Relaxed structures from a DFT study of the Si-terminated fluorite CoSi2(111) / 8.2 Cl atoms per nm² / Si-terminated fluorite CoSi2(111) junction

They can include metastable forms and reference structures, such as a clean host or a free molecule. Learned potentials proposed many of the starting structures, and made any amorphous part.

The stack (Cl5Co40Si80), relaxed in r2SCAN under constraints:
125
Lattice="6.5102 0 0 -3.2551 9.3966 0 0 0 42" pbc="T T F"
Si 2.17 0 6.5
Si 5.425 1.879 6.5
Si 2.17 3.759 6.5
Si -1.085 5.638 6.5
Si 2.17 7.517 6.5
Co 0 0 7.267
Co 3.255 1.879 7.267
Co 0 3.759 7.267
Co 3.255 5.638 7.267
Co 0 7.517 7.267
Si 4.34 0 8.034
Si 1.085 1.879 8.034
Si 4.34 3.759 8.034
Si 1.085 5.638 8.034
Si -2.17 7.517 8.034
Si 0 0 9.569
Si 3.255 1.879 9.569
Si 0 3.759 9.569
Si 3.255 5.638 9.569
Si 0 7.517 9.569
Co 4.34 0 10.336
Co 1.085 1.879 10.336
Co 4.34 3.759 10.336
Co 1.085 5.638 10.336
Co -2.17 7.517 10.336
Si 2.17 0 11.103
Si 5.425 1.879 11.103
Si 2.17 3.759 11.103
Si -1.085 5.638 11.103
Si 2.17 7.517 11.103
Si 4.341 0.008 12.651
Si 1.086 1.887 12.651
Si 4.341 3.767 12.651
Si 1.086 5.646 12.651
Si -2.169 7.525 12.651
Co 2.172 0.009 13.395
Co 5.427 1.889 13.395
Co 2.172 3.768 13.395
Co -1.083 5.647 13.395
Co 2.172 7.527 13.395
Si 0.001 0.009 14.164
Si 3.256 1.888 14.163
Si 0.001 3.767 14.164
Si 3.256 5.647 14.163
Si 0.001 7.526 14.163
Si 2.168 0.009 15.699
Si 5.423 1.888 15.699
Si 2.168 3.768 15.699
Si -1.087 5.647 15.699
Si 2.168 7.526 15.699
Co -0.003 0.01 16.447
Co 3.252 1.889 16.447
Co -0.003 3.768 16.447
Co 3.252 5.648 16.447
Co -0.003 7.527 16.447
Si 4.337 0.011 17.102
Si 1.082 1.89 17.102
Si 4.337 3.769 17.102
Si 1.082 5.649 17.101
Si -2.173 7.528 17.101
Cl 1.083 1.851 20.655
Cl 4.338 3.73 20.655
Cl 1.082 5.61 20.655
Cl -2.173 7.489 20.655
Cl 1.083 9.368 20.655
Si 1.078 1.842 22.728
Si 4.333 3.721 22.727
Si 1.078 5.6 22.727
Si -2.177 7.479 22.727
Si 1.078 9.359 22.728
Co 5.419 1.841 23.451
Co 2.164 3.721 23.451
Co -1.091 5.6 23.451
Co 2.164 7.479 23.451
Co -1.091 9.359 23.451
Si 3.248 1.841 24.023
Si -0.006 3.72 24.023
Si 3.249 5.6 24.023
Si -0.006 7.479 24.023
Si 3.248 9.359 24.023
Si 5.417 1.838 25.683
Si 2.163 3.717 25.682
Si -1.092 5.597 25.683
Si 2.163 7.476 25.682
Si -1.093 9.355 25.683
Co 3.247 1.838 26.342
Co -0.007 3.718 26.342
Co 3.248 5.597 26.343
Co -0.008 7.476 26.342
Co 3.247 9.356 26.342
Si 1.077 1.838 27.153
Si 4.333 3.718 27.153
Si 1.078 5.597 27.153
Si -2.177 7.477 27.153
Si 1.077 9.356 27.153
Si 3.244 1.838 28.671
Si -0.011 3.718 28.671
Si 3.244 5.597 28.671
Si -0.011 7.476 28.671
Si 3.244 9.356 28.671
Co 1.074 1.838 29.438
Co 4.329 3.718 29.438
Co 1.074 5.597 29.438
Co -2.181 7.476 29.438
Co 1.074 9.356 29.438
Si 5.414 1.838 30.205
Si 2.159 3.718 30.205
Si -1.096 5.597 30.205
Si 2.159 7.476 30.205
Si -1.096 9.356 30.205
Si 1.074 1.838 31.74
Si 4.329 3.718 31.74
Si 1.074 5.597 31.74
Si -2.181 7.476 31.74
Si 1.074 9.356 31.74
Co 5.414 1.838 32.507
Co 2.159 3.718 32.507
Co -1.096 5.597 32.507
Co 2.159 7.476 32.507
Co -1.096 9.356 32.507
Si 3.244 1.838 33.274
Si -0.011 3.718 33.274
Si 3.244 5.597 33.274
Si -0.011 7.476 33.274
Si 3.244 9.356 33.274

The stack (Cl5Co40Si80), relaxed in r2SCAN under constraints:
125
Lattice="6.5102 0 0 -3.2551 9.3966 0 0 0 42" pbc="T T F"
Si 2.17 0 6.5
Si 5.425 1.879 6.5
Si 2.17 3.759 6.5
Si -1.085 5.638 6.5
Si 2.17 7.517 6.5
Co 0 0 7.267
Co 3.255 1.879 7.267
Co 0 3.759 7.267
Co 3.255 5.638 7.267
Co 0 7.517 7.267
Si 4.34 0 8.034
Si 1.085 1.879 8.034
Si 4.34 3.759 8.034
Si 1.085 5.638 8.034
Si -2.17 7.517 8.034
Si 0 0 9.569
Si 3.255 1.879 9.569
Si 0 3.759 9.569
Si 3.255 5.638 9.569
Si 0 7.517 9.569
Co 4.34 0 10.336
Co 1.085 1.879 10.336
Co 4.34 3.759 10.336
Co 1.085 5.638 10.336
Co -2.17 7.517 10.336
Si 2.17 0 11.103
Si 5.425 1.879 11.103
Si 2.17 3.759 11.103
Si -1.085 5.638 11.103
Si 2.17 7.517 11.103
Si 4.337 0.001 12.622
Si 1.082 1.88 12.622
Si 4.337 3.759 12.622
Si 1.082 5.639 12.622
Si -2.173 7.518 12.622
Co 2.168 0.001 13.431
Co 5.423 1.88 13.431
Co 2.168 3.759 13.431
Co -1.087 5.639 13.431
Co 2.168 7.518 13.431
Si 6.508 0.001 14.09
Si 3.253 1.88 14.09
Si -0.002 3.76 14.09
Si 3.253 5.639 14.09
Si -0.002 7.518 14.09
Si 5.423 1.877 15.753
Si 2.168 3.756 15.754
Si -1.087 5.635 15.754
Si 2.168 7.515 15.753
Si -1.087 9.394 15.754
Co 3.253 1.876 16.321
Co -0.003 3.756 16.321
Co 3.252 5.635 16.321
Co -0.003 7.514 16.321
Co 3.253 9.394 16.321
Si 1.083 1.876 17.049
Si 4.338 3.756 17.049
Si 1.083 5.635 17.049
Si -2.172 7.514 17.049
Si 1.083 9.394 17.049
Cl 1.08 1.873 19.122
Cl 4.335 3.753 19.122
Cl 1.08 5.632 19.121
Cl -2.175 7.511 19.122
Cl 1.08 9.391 19.122
Si 5.431 1.867 22.338
Si 2.176 3.746 22.338
Si -1.079 5.625 22.338
Si 2.176 7.505 22.338
Si -1.079 9.384 22.338
Co 3.261 1.868 22.996
Co 0.006 3.747 22.996
Co 3.261 5.626 22.996
Co 0.006 7.506 22.996
Co -3.249 9.385 22.996
Si 1.09 1.868 23.745
Si 4.345 3.747 23.745
Si 1.09 5.627 23.745
Si -2.165 7.506 23.745
Si 1.09 9.385 23.745
Si 3.258 1.868 25.28
Si 0.003 3.747 25.28
Si 3.258 5.626 25.28
Si 0.003 7.506 25.28
Si 3.258 9.385 25.28
Co 1.087 1.867 26.048
Co 4.342 3.746 26.048
Co 1.087 5.626 26.048
Co -2.168 7.505 26.048
Co 1.087 9.384 26.048
Si 5.428 1.868 26.792
Si 2.173 3.747 26.792
Si -1.083 5.627 26.792
Si 2.173 7.506 26.792
Si -1.083 9.385 26.792
Si 1.089 1.874 28.34
Si 4.344 3.754 28.34
Si 1.089 5.633 28.34
Si -2.166 7.512 28.34
Si 1.089 9.391 28.34
Co 5.429 1.874 29.107
Co 2.174 3.754 29.107
Co -1.081 5.633 29.107
Co 2.174 7.512 29.107
Co -1.081 9.391 29.107
Si 3.259 1.874 29.874
Si 0.004 3.754 29.874
Si 3.259 5.633 29.874
Si 0.004 7.512 29.874
Si -3.251 9.391 29.874
Si 5.429 1.874 31.409
Si 2.174 3.754 31.409
Si -1.081 5.633 31.409
Si 2.174 7.512 31.409
Si -1.081 9.391 31.409
Co 3.259 1.874 32.176
Co 0.004 3.754 32.176
Co 3.259 5.633 32.176
Co 0.004 7.512 32.176
Co -3.251 9.391 32.176
Si 1.089 1.874 32.943
Si 4.344 3.754 32.943
Si 1.089 5.633 32.943
Si -2.166 7.512 32.943
Si 1.089 9.391 32.943

The stack (Cl5Co40Si80), relaxed in r2SCAN under constraints:
125
Lattice="6.5102 0 0 -3.2551 9.3966 0 0 0 42" pbc="T T F"
Si 2.17 0 6.5
Si 5.425 1.879 6.5
Si 2.17 3.759 6.5
Si -1.085 5.638 6.5
Si 2.17 7.517 6.5
Co 0 0 7.267
Co 3.255 1.879 7.267
Co 0 3.759 7.267
Co 3.255 5.638 7.267
Co 0 7.517 7.267
Si 4.34 0 8.034
Si 1.085 1.879 8.034
Si 4.34 3.759 8.034
Si 1.085 5.638 8.034
Si -2.17 7.517 8.034
Si 0 0 9.569
Si 3.255 1.879 9.569
Si 0 3.759 9.569
Si 3.255 5.638 9.569
Si 0 7.517 9.569
Co 4.34 0 10.336
Co 1.085 1.879 10.336
Co 4.34 3.759 10.336
Co 1.085 5.638 10.336
Co -2.17 7.517 10.336
Si 2.17 0 11.103
Si 5.425 1.879 11.103
Si 2.17 3.759 11.103
Si -1.085 5.638 11.103
Si 2.17 7.517 11.103
Si 4.342 0 12.651
Si 1.087 1.879 12.651
Si 4.342 3.758 12.651
Si 1.087 5.638 12.651
Si -2.168 7.517 12.651
Co 2.172 -0.001 13.395
Co 5.427 1.879 13.395
Co 2.172 3.758 13.395
Co -1.083 5.638 13.395
Co 2.172 7.517 13.395
Si 3.257 1.878 14.163
Si 0.001 3.757 14.163
Si 3.257 5.636 14.163
Si 0.001 7.516 14.163
Si -3.254 9.395 14.163
Si 5.424 1.872 15.698
Si 2.169 3.752 15.698
Si -1.086 5.631 15.698
Si 2.169 7.51 15.698
Si -1.086 9.39 15.698
Co 3.254 1.872 16.446
Co -0.002 3.751 16.446
Co 3.254 5.63 16.446
Co -0.002 7.51 16.446
Co 3.254 9.389 16.446
Si 1.083 1.873 17.104
Si 4.338 3.752 17.104
Si 1.083 5.632 17.104
Si -2.172 7.511 17.104
Si 1.083 9.39 17.104
Cl 5.504 1.484 20.297
Cl 2.248 3.364 20.297
Cl -1.006 5.243 20.297
Cl 2.249 7.122 20.297
Cl -1.006 9.002 20.297
Si 5.495 1.461 22.372
Si 2.24 3.34 22.372
Si -1.015 5.22 22.372
Si 2.24 7.099 22.372
Si -1.015 8.978 22.372
Co 3.326 1.46 23.099
Co 0.071 3.34 23.099
Co 3.326 5.219 23.099
Co 0.071 7.098 23.099
Co 3.326 8.978 23.099
Si 1.155 1.46 23.666
Si 4.411 3.339 23.667
Si 1.155 5.218 23.666
Si -2.1 7.098 23.666
Si 1.156 8.977 23.667
Si 3.326 1.453 25.33
Si 0.071 3.332 25.329
Si 3.326 5.212 25.33
Si 0.071 7.091 25.33
Si 3.326 8.97 25.33
Co 1.155 1.453 25.988
Co 4.411 3.333 25.988
Co 1.155 5.212 25.988
Co -2.1 7.091 25.988
Co 1.155 8.97 25.988
Si 5.496 1.453 26.798
Si 2.241 3.332 26.798
Si -1.014 5.212 26.798
Si 2.241 7.091 26.798
Si -1.014 8.97 26.798
Si 1.153 1.452 28.316
Si 4.408 3.331 28.316
Si 1.153 5.21 28.316
Si -2.102 7.09 28.316
Si 1.153 8.969 28.316
Co 5.493 1.452 29.083
Co 2.238 3.331 29.083
Co -1.017 5.21 29.083
Co 2.238 7.09 29.083
Co -1.017 8.969 29.083
Si 3.323 1.452 29.85
Si 0.068 3.331 29.85
Si 3.323 5.21 29.85
Si 0.068 7.09 29.85
Si 3.323 8.969 29.85
Si 5.493 1.452 31.385
Si 2.238 3.331 31.385
Si -1.017 5.21 31.385
Si 2.238 7.09 31.385
Si -1.017 8.969 31.385
Co 3.323 1.452 32.152
Co 0.068 3.331 32.152
Co 3.323 5.21 32.152
Co 0.068 7.09 32.152
Co 3.323 8.969 32.152
Si 1.153 1.452 32.919
Si 4.408 3.331 32.919
Si 1.153 5.21 32.919
Si -2.102 7.09 32.919
Si 1.153 8.969 32.919

The stack (Cl5Co40Si80), relaxed in r2SCAN under constraints:
125
Lattice="6.5102 0 0 -3.2551 9.3966 0 0 0 42" pbc="T T F"
Si 2.17 0 6.5
Si 5.425 1.879 6.5
Si 2.17 3.759 6.5
Si -1.085 5.638 6.5
Si 2.17 7.517 6.5
Co 0 0 7.267
Co 3.255 1.879 7.267
Co 0 3.759 7.267
Co 3.255 5.638 7.267
Co 0 7.517 7.267
Si 4.34 0 8.034
Si 1.085 1.879 8.034
Si 4.34 3.759 8.034
Si 1.085 5.638 8.034
Si -2.17 7.517 8.034
Si 0 0 9.569
Si 3.255 1.879 9.569
Si 0 3.759 9.569
Si 3.255 5.638 9.569
Si 0 7.517 9.569
Co 4.34 0 10.336
Co 1.085 1.879 10.336
Co 4.34 3.759 10.336
Co 1.085 5.638 10.336
Co -2.17 7.517 10.336
Si 2.17 0 11.103
Si 5.425 1.879 11.103
Si 2.17 3.759 11.103
Si -1.085 5.638 11.103
Si 2.17 7.517 11.103
Si 4.338 0.001 12.621
Si 1.083 1.88 12.621
Si 4.339 3.759 12.621
Si 1.083 5.639 12.621
Si -2.172 7.518 12.621
Co 2.17 0 13.432
Co 5.425 1.88 13.432
Co 2.17 3.759 13.432
Co -1.086 5.638 13.432
Co 2.17 7.518 13.432
Si 6.509 0 14.092
Si 3.254 1.88 14.092
Si -0.001 3.759 14.092
Si 3.254 5.638 14.092
Si -0.001 7.518 14.092
Si 5.424 1.877 15.752
Si 2.169 3.757 15.752
Si -1.086 5.636 15.752
Si 2.169 7.515 15.752
Si -1.086 9.395 15.752
Co 3.254 1.877 16.324
Co -0.001 3.757 16.324
Co 3.254 5.636 16.324
Co -0.001 7.515 16.324
Co 3.254 9.395 16.324
Si 1.085 1.877 17.048
Si 4.34 3.757 17.048
Si 1.085 5.636 17.048
Si -2.17 7.515 17.048
Si 1.085 9.395 17.048
Cl 1.085 1.876 19.12
Cl 4.34 3.755 19.12
Cl 1.084 5.635 19.12
Cl -2.171 7.514 19.12
Cl 1.085 9.393 19.12
Si 1.103 1.859 22.678
Si 4.358 3.739 22.678
Si 1.103 5.618 22.678
Si -2.153 7.497 22.678
Si 1.103 9.377 22.678
Co 5.443 1.86 23.333
Co 2.187 3.74 23.333
Co -1.068 5.619 23.333
Co 2.188 7.498 23.333
Co -1.068 9.378 23.333
Si 3.272 1.86 24.081
Si 0.017 3.74 24.081
Si 3.272 5.619 24.081
Si 0.017 7.498 24.081
Si -3.238 9.378 24.081
Si 5.44 1.859 25.616
Si 2.185 3.738 25.616
Si -1.07 5.618 25.616
Si 2.185 7.497 25.616
Si -1.07 9.376 25.616
Co 3.27 1.858 26.385
Co 0.015 3.738 26.385
Co 3.27 5.617 26.385
Co 0.015 7.496 26.385
Co -3.24 9.376 26.385
Si 1.1 1.859 27.128
Si 4.355 3.738 27.128
Si 1.1 5.617 27.128
Si -2.155 7.497 27.128
Si 1.1 9.376 27.128
Si 3.271 1.865 28.676
Si 0.016 3.744 28.676
Si 3.271 5.624 28.676
Si 0.016 7.503 28.676
Si -3.239 9.382 28.676
Co 1.101 1.865 29.443
Co 4.356 3.744 29.443
Co 1.101 5.624 29.443
Co -2.154 7.503 29.443
Co 1.101 9.382 29.443
Si 5.441 1.865 30.211
Si 2.186 3.744 30.211
Si -1.069 5.624 30.211
Si 2.186 7.503 30.211
Si -1.069 9.382 30.211
Si 1.101 1.865 31.745
Si 4.356 3.744 31.745
Si 1.101 5.624 31.745
Si -2.154 7.503 31.745
Si 1.101 9.382 31.745
Co 5.441 1.865 32.512
Co 2.186 3.744 32.512
Co -1.069 5.624 32.512
Co 2.186 7.503 32.512
Co -1.069 9.382 32.512
Si 3.271 1.865 33.28
Si 0.016 3.744 33.28
Si 3.271 5.624 33.28
Si 0.016 7.503 33.28
Si -3.239 9.382 33.28

The stack (Cl5Co40Si80), relaxed in r2SCAN under constraints:
125
Lattice="6.5102 0 0 -3.2551 9.3966 0 0 0 42" pbc="T T F"
Si 2.17 0 6.5
Si 5.425 1.879 6.5
Si 2.17 3.759 6.5
Si -1.085 5.638 6.5
Si 2.17 7.517 6.5
Co 0 0 7.267
Co 3.255 1.879 7.267
Co 0 3.759 7.267
Co 3.255 5.638 7.267
Co 0 7.517 7.267
Si 4.34 0 8.034
Si 1.085 1.879 8.034
Si 4.34 3.759 8.034
Si 1.085 5.638 8.034
Si -2.17 7.517 8.034
Si 0 0 9.569
Si 3.255 1.879 9.569
Si 0 3.759 9.569
Si 3.255 5.638 9.569
Si 0 7.517 9.569
Co 4.34 0 10.336
Co 1.085 1.879 10.336
Co 4.34 3.759 10.336
Co 1.085 5.638 10.336
Co -2.17 7.517 10.336
Si 2.17 0 11.103
Si 5.425 1.879 11.103
Si 2.17 3.759 11.103
Si -1.085 5.638 11.103
Si 2.17 7.517 11.103
Si 1.087 1.891 12.618
Si 4.328 3.765 12.621
Si 1.079 5.646 12.626
Si -2.192 7.515 12.627
Si 1.087 9.385 12.623
Co 2.162 0.006 13.416
Co 5.424 1.874 13.411
Co 2.171 3.781 13.437
Co -1.113 5.64 13.421
Co 2.165 7.504 13.477
Si 3.251 1.884 14.062
Si -0.009 3.765 14.057
Si -0.022 7.516 14.064
Si -3.254 9.392 14.101
Si 3.252 5.64 14.223
Si 5.469 1.829 15.711
Si 2.197 3.764 15.736
Si -1.091 5.625 15.717
Si -1.069 9.387 15.732
Si 2.217 7.459 15.811
Co 3.285 1.869 16.289
Co 0.021 3.742 16.284
Co 0.019 7.499 16.283
Co -3.23 9.374 16.34
Co 3.279 5.608 16.566
Si 1.117 1.882 17.03
Si 4.413 3.673 16.956
Si 1.088 9.382 17.031
Si 1.039 5.624 17.091
Si -2.105 7.532 17.086
Cl 3.883 4.511 18.815
Cl 4.297 0.192 19.1
Cl 1.015 2.045 19.101
Cl -2.215 7.861 19.135
Cl 0.787 5.797 19.151
Si 1.802 0.307 22.316
Si 5.057 2.187 22.31
Si 1.802 4.066 22.312
Si -1.454 5.945 22.313
Si 1.802 7.824 22.313
Co 6.142 0.308 22.971
Co 2.887 2.188 22.969
Co -0.369 4.066 22.968
Co 2.886 5.946 22.969
Co -0.368 7.825 22.972
Si 3.971 0.309 23.719
Si 0.715 2.188 23.719
Si 3.97 4.067 23.72
Si 0.715 5.945 23.719
Si -2.54 7.825 23.719
Si 6.136 0.308 25.255
Si 2.881 2.188 25.254
Si -0.375 4.067 25.253
Si 2.881 5.946 25.254
Si -0.374 7.826 25.255
Co 3.965 0.308 26.022
Co 0.71 2.187 26.022
Co 3.965 4.066 26.022
Co 0.71 5.945 26.022
Co -2.545 7.825 26.022
Si 1.795 0.309 26.766
Si 5.05 2.188 26.766
Si 1.795 4.067 26.766
Si -1.46 5.946 26.766
Si 1.795 7.826 26.766
Si 3.964 0.315 28.314
Si 0.709 2.195 28.314
Si 3.964 4.074 28.314
Si 0.709 5.953 28.314
Si -2.546 7.833 28.314
Co 1.794 0.315 29.081
Co 5.049 2.195 29.081
Co 1.794 4.074 29.081
Co -1.461 5.953 29.081
Co 1.794 7.833 29.081
Si 6.134 0.315 29.849
Si 2.879 2.195 29.849
Si -0.376 4.074 29.849
Si 2.879 5.953 29.849
Si -0.376 7.833 29.849
Si 1.794 0.315 31.383
Si 5.049 2.195 31.383
Si 1.794 4.074 31.383
Si -1.461 5.953 31.383
Si 1.794 7.833 31.383
Co 6.134 0.315 32.15
Co 2.879 2.195 32.15
Co -0.376 4.074 32.15
Co 2.879 5.953 32.15
Co -0.376 7.833 32.15
Si 3.964 0.315 32.918
Si 0.709 2.195 32.918
Si 3.964 4.074 32.918
Si 0.709 5.953 32.918
Si -2.546 7.833 32.918

One of the parted halves (Cl2Co20Si40), relaxed in r2SCAN with the first 30 atoms held:
62
Lattice="6.5102 0 0 -3.2551 9.3966 0 0 0 42" pbc="T T F"
Si 2.17 0 6.5
Si 5.425 1.879 6.5
Si 2.17 3.759 6.5
Si -1.085 5.638 6.5
Si 2.17 7.517 6.5
Co 0 0 7.267
Co 3.255 1.879 7.267
Co 0 3.759 7.267
Co 3.255 5.638 7.267
Co 0 7.517 7.267
Si 4.34 0 8.034
Si 1.085 1.879 8.034
Si 4.34 3.759 8.034
Si 1.085 5.638 8.034
Si -2.17 7.517 8.034
Si 0 0 9.569
Si 3.255 1.879 9.569
Si 0 3.759 9.569
Si 3.255 5.638 9.569
Si 0 7.517 9.569
Co 4.34 0 10.336
Co 1.085 1.879 10.336
Co 4.34 3.759 10.336
Co 1.085 5.638 10.336
Co -2.17 7.517 10.336
Si 2.17 0 11.103
Si 5.425 1.879 11.103
Si 2.17 3.759 11.103
Si -1.085 5.638 11.103
Si 2.17 7.517 11.103
Si 1.089 1.868 12.645
Si 4.351 3.775 12.643
Si 1.076 5.648 12.636
Si 1.076 9.39 12.636
Si -2.185 7.523 12.653
Co 5.423 1.875 13.391
Co 2.171 3.768 13.38
Co -1.081 5.662 13.414
Co 2.145 7.516 13.418
Co -1.084 9.383 13.436
Si 3.26 1.879 14.107
Si -0.001 3.766 14.115
Si 3.252 5.646 14.14
Si 3.241 9.392 14.129
Si -0.004 7.526 14.231
Si 5.419 1.876 15.69
Si 2.181 3.746 15.65
Si -1.072 5.648 15.701
Si 2.14 7.515 15.71
Si -1.055 9.375 15.75
Co 3.246 1.898 16.368
Co 0.006 3.759 16.389
Co 3.253 5.632 16.424
Co -3.252 9.393 16.392
Co 0.003 7.526 16.6
Si 1.076 1.899 17.019
Si 4.349 3.768 17.021
Si -2.242 7.521 17.022
Si 1.129 5.544 17.072
Si 4.37 0.084 17.166
Cl 0.446 6.6 18.804
Cl 4.357 0.448 19.226

One of the parted halves (Cl3Co20Si40), relaxed in r2SCAN with the first 30 atoms held:
63
Lattice="6.5102 0 0 -3.2551 9.3966 0 0 0 42" pbc="T T F"
Si 1.738 1.869 28.223
Si 4.993 3.748 28.223
Si 1.738 5.628 28.223
Si -1.517 7.507 28.223
Si 1.738 9.386 28.223
Co -0.432 1.869 28.991
Co 2.823 3.748 28.991
Co -0.432 5.628 28.991
Co 2.823 7.507 28.991
Co -0.432 9.386 28.991
Si 3.908 1.869 29.758
Si 0.653 3.748 29.758
Si 3.908 5.628 29.758
Si 0.653 7.507 29.758
Si -2.602 9.386 29.758
Si -0.432 1.869 31.292
Si 2.823 3.748 31.292
Si -0.432 5.628 31.292
Si 2.823 7.507 31.292
Si -0.432 9.386 31.292
Co 3.908 1.869 32.059
Co 0.653 3.748 32.059
Co 3.908 5.628 32.059
Co 0.653 7.507 32.059
Co -2.602 9.386 32.059
Si 1.738 1.869 32.827
Si 4.993 3.748 32.827
Si 1.738 5.628 32.827
Si -1.517 7.507 32.827
Si 1.738 9.386 32.827
Cl -0.44 1.918 20.182
Cl 2.819 7.464 20.182
Cl -0.452 9.391 20.201
Si -0.42 1.885 22.253
Si 2.837 3.759 22.34
Si -0.418 5.623 22.34
Si 2.834 7.496 22.252
Si -0.432 9.388 22.268
Co 0.676 3.765 22.941
Co 3.931 5.619 22.94
Co 3.913 1.889 22.966
Co 0.658 7.494 22.967
Co -2.597 9.39 23.011
Si 1.733 9.391 23.54
Si 1.742 1.879 23.598
Si 5.021 3.747 23.63
Si 1.766 5.637 23.631
Si -1.513 7.505 23.599
Si 3.915 1.872 25.219
Si 0.66 3.749 25.214
Si 3.915 5.627 25.214
Si 0.659 7.504 25.219
Si -2.591 9.386 25.243
Co 1.744 1.869 25.907
Co 5.004 3.747 25.922
Co 1.75 5.63 25.922
Co -1.511 7.506 25.909
Co 1.742 9.387 25.877
Si -0.427 1.864 26.699
Si 2.831 3.747 26.685
Si -0.424 5.629 26.685
Si 2.829 7.513 26.699
Si -0.42 9.386 26.697

One of the parted halves (Cl3Co20Si40), relaxed in r2SCAN with the first 30 atoms held:
63
Lattice="6.5102 0 0 -3.2551 9.3966 0 0 0 42" pbc="T T F"
Si 2.17 0 6.5
Si 5.425 1.879 6.5
Si 2.17 3.759 6.5
Si -1.085 5.638 6.5
Si 2.17 7.517 6.5
Co 0 0 7.267
Co 3.255 1.879 7.267
Co 0 3.759 7.267
Co 3.255 5.638 7.267
Co 0 7.517 7.267
Si 4.34 0 8.034
Si 1.085 1.879 8.034
Si 4.34 3.759 8.034
Si 1.085 5.638 8.034
Si -2.17 7.517 8.034
Si 0 0 9.569
Si 3.255 1.879 9.569
Si 0 3.759 9.569
Si 3.255 5.638 9.569
Si 0 7.517 9.569
Co 4.34 0 10.336
Co 1.085 1.879 10.336
Co 4.34 3.759 10.336
Co 1.085 5.638 10.336
Co -2.17 7.517 10.336
Si 2.17 0 11.103
Si 5.425 1.879 11.103
Si 2.17 3.759 11.103
Si -1.085 5.638 11.103
Si 2.17 7.517 11.103
Si 4.33 0.007 12.638
Si 1.076 1.874 12.647
Si 4.349 3.749 12.627
Si 1.094 5.653 12.64
Si -2.173 7.525 12.631
Co 2.149 0.001 13.427
Co 5.428 1.868 13.449
Co 2.173 3.765 13.389
Co -1.079 5.637 13.399
Co 2.178 7.54 13.416
Si 3.247 1.879 14.1
Si 0.004 3.751 14.108
Si 3.259 5.643 14.085
Si 0 7.525 14.099
Si 6.499 0.002 14.225
Si 2.171 3.761 15.675
Si -1.079 5.581 15.689
Si 2.173 7.526 15.703
Si -1.108 9.37 15.72
Si 5.413 1.83 15.778
Co 3.228 1.875 16.346
Co 3.255 5.638 16.342
Co -0.001 3.729 16.377
Co 0.004 7.482 16.353
Co 3.232 9.374 16.578
Si 1.103 1.915 16.998
Si 1.083 5.621 16.974
Si -2.118 7.433 17.01
Si 4.325 3.753 17.088
Si 1.001 9.388 17.134
Cl -2.707 8.408 18.802
Cl 3.966 0.175 19.188
Cl 4.281 3.891 19.166

One of the parted halves (Cl2Co20Si40), relaxed in r2SCAN with the first 30 atoms held:
62
Lattice="6.5102 0 0 -3.2551 9.3966 0 0 0 42" pbc="T T F"
Si 1.738 1.869 28.223
Si 4.993 3.748 28.223
Si 1.738 5.628 28.223
Si -1.517 7.507 28.223
Si 1.738 9.386 28.223
Co -0.432 1.869 28.991
Co 2.823 3.748 28.991
Co -0.432 5.628 28.991
Co 2.823 7.507 28.991
Co -0.432 9.386 28.991
Si 3.908 1.869 29.758
Si 0.653 3.748 29.758
Si 3.908 5.628 29.758
Si 0.653 7.507 29.758
Si -2.602 9.386 29.758
Si -0.432 1.869 31.292
Si 2.823 3.748 31.292
Si -0.432 5.628 31.292
Si 2.823 7.507 31.292
Si -0.432 9.386 31.292
Co 3.908 1.869 32.059
Co 0.653 3.748 32.059
Co 3.908 5.628 32.059
Co 0.653 7.507 32.059
Co -2.602 9.386 32.059
Si 1.738 1.869 32.827
Si 4.993 3.748 32.827
Si 1.738 5.628 32.827
Si -1.517 7.507 32.827
Si 1.738 9.386 32.827
Cl -0.405 1.856 20.14
Cl -0.407 5.649 20.141
Si -0.415 1.865 22.218
Si -0.416 5.633 22.218
Si 2.82 3.749 22.329
Si 2.831 7.512 22.314
Si -0.424 9.382 22.314
Co 3.911 1.868 22.925
Co 3.911 5.632 22.925
Co 0.669 7.518 22.937
Co -2.585 9.378 22.936
Co 0.668 3.751 22.974
Si 5.011 0.006 23.619
Si 1.739 1.861 23.623
Si 5.005 3.751 23.575
Si 1.739 5.64 23.623
Si -1.499 7.495 23.62
Si 3.911 1.867 25.197
Si 0.655 3.747 25.224
Si 3.911 5.628 25.197
Si 0.654 7.506 25.206
Si -2.601 9.385 25.205
Co 1.739 1.865 25.921
Co 4.99 3.747 25.899
Co 1.739 5.63 25.921
Co -1.516 7.501 25.92
Co 1.74 9.391 25.92
Si -0.432 1.872 26.696
Si 2.825 3.747 26.678
Si -0.432 5.623 26.696
Si 2.824 7.508 26.681
Si -0.431 9.383 26.681

One of the parted halves (ClCo20Si40), relaxed in r2SCAN with the first 30 atoms held:
61
Lattice="6.5102 0 0 -3.2551 9.3966 0 0 0 42" pbc="T T F"
Si 2.17 0 6.5
Si 5.425 1.879 6.5
Si 2.17 3.759 6.5
Si -1.085 5.638 6.5
Si 2.17 7.517 6.5
Co 0 0 7.267
Co 3.255 1.879 7.267
Co 0 3.759 7.267
Co 3.255 5.638 7.267
Co 0 7.517 7.267
Si 4.34 0 8.034
Si 1.085 1.879 8.034
Si 4.34 3.759 8.034
Si 1.085 5.638 8.034
Si -2.17 7.517 8.034
Si 0 0 9.569
Si 3.255 1.879 9.569
Si 0 3.759 9.569
Si 3.255 5.638 9.569
Si 0 7.517 9.569
Co 4.34 0 10.336
Co 1.085 1.879 10.336
Co 4.34 3.759 10.336
Co 1.085 5.638 10.336
Co -2.17 7.517 10.336
Si 2.17 0 11.103
Si 5.425 1.879 11.103
Si 2.17 3.759 11.103
Si -1.085 5.638 11.103
Si 2.17 7.517 11.103
Si 4.342 0.003 12.636
Si 4.338 3.758 12.648
Si 1.083 5.645 12.648
Si -2.169 7.521 12.65
Si 1.085 1.883 12.65
Co 2.174 0.004 13.407
Co 5.428 1.881 13.409
Co 2.166 3.767 13.394
Co -1.09 5.637 13.395
Co 2.173 7.524 13.409
Si 6.508 0.004 14.139
Si 3.257 1.884 14.134
Si 0.002 7.52 14.134
Si 0 3.763 14.154
Si 3.255 5.642 14.154
Si 2.185 0.003 15.715
Si 5.421 1.88 15.721
Si 2.162 3.772 15.687
Si -1.094 5.629 15.687
Si 2.166 7.522 15.721
Co 0.009 0.003 16.406
Co 3.251 1.895 16.401
Co -0.006 3.766 16.444
Co 3.249 5.637 16.443
Co -0.005 7.509 16.4
Si 1.091 1.894 17.046
Si -2.164 7.511 17.046
Si 4.331 0.005 17.144
Si 4.334 3.766 17.074
Si 1.079 5.64 17.074
Cl 4.4 0.005 19.227
